DFT results

Calculations on Tl2CdBr2F2 in I4/mmm, tetragonal with HSE yield a calculated least direct gap of 4.03 eV, a calculated band gap with spin-orbit coupling of 2.85 eV and a calculated least direct gap with spin-orbit coupling of 3.86 eV.

With r²SCAN, we obtain for Ca4IrSb in C2/c, monoclinic a calculated band gap of 0.00 eV.

Calculations on ZnIn2Cl2F2 in C2/m, monoclinic with r2SCAN+rVV10 yield a formation energy of -1.68 eV per atom.

Calculations on Ba5MgGa2 in I4/mcm, tetragonal with r²SCAN yield a states at the Fermi level of 0.74 per eV per atom.

Calculations on Cu2Ga2TeS3 in C2, monoclinic with r2SCAN shifted to the HSE06 gap yield a refractive index at long wavelengths of 2.75, an electronic permittivity of 7.59, a refractive index at 589 nm of 3.10, a birefringence at long wavelengths of 0.012, a birefringence at 589 nm of 0.060 and an onset of direct absorption at 1 per μm of 1.87 eV.

With r2SCAN+rVV10, we obtain for ZnSb2F12 in P-1, triclinic a shear modulus of 19.6 GPa, a Young's modulus of 48.0 GPa, a Poisson ratio of 0.22, a density of 4.67 g/cm³, a hydrostatic bulk modulus of 27.9 GPa and a universal anisotropy index of 0.40.

Calculations on RaTi(AsO4)2 in C2/m, monoclinic with r²SCAN yield an electrons per atom (filled shells, O 2p) of 5.0 and a band centre from the valence band top (filled shells, O 2p) of -2.10 eV.

Calculations on Y2CoGa3 in Cm with r²SCAN yield a plasma frequency of 2.02 eV, a rms Fermi velocity of 2.66 ×10⁵ m/s, a resistivity times mean free path of 34.6 ×10⁻¹⁶ Ω m², a lowest plasma frequency of 1.72 eV, a highest plasma frequency of 2.22 eV and a resistivity times mean free path along best axis of 28.2 ×10⁻¹⁶ Ω m².

With r²SCAN, we obtain for Ru2TiSi in P4/mmm, tetragonal a mean Bader charge (Ru) of -0.91 e, a mean Bader charge (Ti) of 1.48 e and a mean Bader charge (Si) of 0.35 e.

Calculations on Ba2MgPtO6 in Fm-3m, cubic with r²SCAN yield a nearest neighbours (Pt–O) of 1.96 Å, a nearest neighbours (Mg–O) of 2.09 Å and a nearest neighbours (Ba–O) of 2.86 Å.

With r²SCAN, we obtain for TiPd4Zn3 in Pmma, orthorhombic a colour CIELAB (L*) of 80, a colour CIELAB (a*) of -2, a colour CIELAB (b*) of 2 and a colour CIELAB (C*) of 3.

With r²SCAN, we obtain for SrF in Fddd, orthorhombic an electrons per atom (filled shells, F 2p) of 5.8 and a band centre from the Fermi level (filled shells, F 2p) of -7.91 eV.

Calculations on TiRu3Be8 in P3m1, trigonal with r²SCAN yield a colour CIELAB (L*) of 81, a colour CIELAB (a*) of 0.00, a colour CIELAB (b*) of 1 and a colour CIELAB (C*) of 1.

Calculations on RbCd(SO4)2 in P-3, trigonal with r²SCAN yield a nearest neighbours (S–O) of 1.46 Å, a nearest neighbours (Cd–O) of 2.26 Å and a nearest neighbours (Rb–O) of 3.01 Å.

With HSE, we obtain for C3H8ClNO2 in P21/c, monoclinic a calculated least direct gap of 6.08 eV and a calculated band gap with spin-orbit coupling of 5.94 eV.

With r²SCAN, we obtain for SrCu2Zn5 in Immm, orthorhombic a colour CIELAB (L*) of 92, a colour CIELAB (a*) of -1, a colour CIELAB (b*) of 5 and a colour CIELAB (C*) of 5.